At the scalar-relativistic LDA level, the Ne–Nb pair (neutral atoms, isolated) (lowest-energy electronic solution found, head-on encounter, energy as ECM) (remark: not checked against measurements) shows a distance of closest approach at 1000 eV of 0.4694 angstrom and a distance of closest approach at 3000 eV of 0.3069 angstrom.
At the transition-state theory on ωB97M-V//r2SCAN+rVV10 level, iodoethane adsorbed on methylated amorphous SiO2 (a model of SiOCH), with 2.8 Si-CH3 and 1.4 OH per nm² (1.45 nm² cell, gas at 10 Pa) (remark: not checked against measurements; one patch of a glass that a learned potential made; the slab may have a lower form) shows a log10 of the equilibrium fractional coverage of the molecular (non-dissociated) precursor state at 250 °C, ignoring its reactions of -7.8.
According to r2SCAN meta-GGA, Ni incorporated on the Al sublattice in θ-CuAl2 (space group I4/mcm) (remark: not checked against measurements) has a relaxation volume ΔV_rel of -7.1 Å3, a formation energy sensitivity to equibiaxial tensile strain in the (001) plane, ∂E_form/∂ε of 10 meV/% and a ∂E_form/∂ε for [100] uniaxial loading with free lateral relaxation, tensile strain positive of 3 meV/%.
According to PBE0-D3(BJ), gaseous AuCl(CO) has a r(Au-Cl) between the central atom and the ligand of 2.218 angstrom, a r(Au-C) between the central atom and the ligand of 1.876 angstrom, a q_IAO of the central Au of 0.56 e and a q(Au) of the central atom from Bader analysis of 0.42 e.
According to ωB97M-V//ωB97X-D3(BJ), the gas-phase dissociative ionization e⁻ + NiCl2(OMe2) → NiCl(OMe2)⁺ + Cl + 2 e⁻ (remark: not checked against measurements) has a thermochemical threshold at 0 K of 11.00 eV.
According to LAK on r2SCAN geometries, an O atom (bonded to 3 Ga; 3.80 Å from the defect) at interstitial H (charge +1; as a hydroxyl; nearest metals Ga at 2.4 Å, Ga at 2.6 Å, In at 2.7 Å, Ga at 2.9 Å and Ga at 3.6 Å) in amorphous In-Ga oxide (In:Ga = 1:5) (remark: such values missed their lab check; a learned potential made the glass) has a ¹⁷O quadrupolar coupling constant C_Q of 4.56 MHz.
According to RPBE//rev-vdW-DF2, Ru(0001) with adsorbed CO2 (remark: the same calculation in rev-vdW-DF2 missed its lab check) has a surface binding energy of the adsorbate, Eb (negative if bound) of 0.37 eV and a ΔEf (vs. H2O(g), CH4(g), H2(g)) of 2.39 eV.
According to r2SCAN+rVV10, the reaction O-H* + MoOCl4 → O-MoOCl3* + HCl on OH-passivated 4H-SiC(0001) (one Si–OH bond per topmost Si) (A = 0.98 nm² per cell) (remark: not checked against measurements; on the hexagonally stacked one of this polytype's two terraces) has a ΔEr for forming the adsorbed products from the non-interacting reactants of 0.42 eV, a net reaction energy with reactants and products at infinite separation of 0.72 eV, an annealed-surface reaction energy, separated reactants to separated products of 0.24 eV and a gaseous product desorption energy of 0.30 eV.
According to transition-state theory on HSE06-D3(BJ)//r2SCAN+rVV10 with a ωB97M-V cluster correction, the etch step (*Ge)3GeCl + H2O(g) → (*Ge)2GeCl(OH) + *GeH (H2O breaking the Ge-Ge back bond) on Ge(111), with one Cl on each top Ge atom (1.25 nm² cell) (remark: r2SCAN+rVV10 missed its lab check on barriers) has a log₁₀ of the barrier-crossing rate (s⁻¹ per free site) from the gas phase at 25 °C and 1 Torr of -36.0, a log₁₀ of the barrier-crossing rate (s⁻¹ per free site) from the gas phase at 250 °C and 1 Torr of -19.7, a log₁₀ of the barrier-crossing rate (s⁻¹ per free site) from the gas phase at 600 °C and 1 Torr of -10.9 and a log₁₀ of the surface reaction rate constant k (s⁻¹) from the adsorbed state at 25 °C of -29.6.
According to DD-PBE0 on r2SCAN geometries, an extra Co atom in amorphous TiO2 (mean over cells' lowest sites) (remark: not checked against measurements; a learned potential made the glass) has a (+3/+2) thermodynamic transition level above the valence band edge of 1.61 eV.
At the HSE06 hybrid DFT level, interstitial P in CuAu-type In0.5Ga0.5As (atomically ordered alloy, minimum-energy site along the migration pathway) (remark: a rival form or path lies close; not checked against measurements) shows a lowest eigenvalue of the elastic dipole tensor in charge state +1, with the Fermi level at the VBM (positive for lattice expansion) of 4.2 eV, a median eigenvalue of Pij for q = +1 and EF = Ev (positive = lattice expansion) of 8.9 eV and a maximum eigenvalue of the elastic dipole tensor Pij for q = +1 and EF = E_VBM (positive = expansive) of 18.7 eV.
According to rev-vdW-DF2, H adlayer on the Si-terminated Mo3Si(110) surface (in-plane cell area 1.35 nm²) (remark: not checked against measurements) has an E_form per adsorbate (mean, 0.7 nm⁻², H2(g) reference) of -0.10 eV, an E_form per adsorbate (mean, 14.8 nm⁻², H2(g) reference) of -0.14 eV and an E_form per adsorbate (mean, 17.7 nm⁻², H2(g) reference) of -0.14 eV.
According to r2SCAN meta-GGA, diffusion of interstitial H in zircon (ZrSiO4) (path: the lowest for long-range travel along one line, charge +1) (remark: not checked against measurements) has an Em(ΔV/V0 = -1.5%, hydrostatic strain) of 0.368 eV, an Em(ΔV/V0 = +1.5%, hydrostatic strain) of 0.375 eV, a migration barrier Em (ε_biaxial = -2%, (001) plane) of 0.343 eV, a migration barrier Em (ε_biaxial = +2%, (001) plane) of 0.404 eV, an activation energy for migration in the most favorable orientation, uniaxially stressed along [100] to -1% strain of 0.395 eV and an activation energy for migration in the most favorable orientation, uniaxially stressed along [100] to +1% strain of 0.410 eV.
At the r2SCAN + T-matrix and Boltzmann transport level, C incorporated on the O sublattice in α-Al2O3 (-2 charge state, 1 × 10²⁰ defects per cm³, excluding scattering by free carriers, isotropic average) (remark: this method missed its lab check on dopants that give free carriers; the defect's scattering is probably a little low; the change in the bonds probably reaches beyond the atoms calculated) shows a κL (300 K, defect IFC perturbation only) of 33.9 W/(m K).
At the r2SCAN meta-GGA level, an O atom (bonded to 1 In, 1 Ga and 1 Zn at 1.85 to 2.13 Å) in amorphous InGaZnO4 (a-InGaZnO4) (quenched structure 1, no defects) (remark: such values missed their lab check; a learned potential made the glass) shows a ¹⁷O quadrupolar coupling constant C_Q of 5.53 MHz and a η (EFG) of 0.15.
According to r2SCAN ΔSCF, the metal atom (of those within 4 Å) whose 1s level changes most at interstitial H (charge +1) in amorphous In-Ga oxide (In:Ga = 3:1) (remark: not checked against measurements; a learned potential made the glass; some sites aren't minima in HSE06; some sites include a lasting rearrangement of the glass) has an intersite spread in the chemical shift of the Ga 2p photoelectron binding energy (1σ, restricted to the 4 sites where that atom is Ga) of 0.17 eV.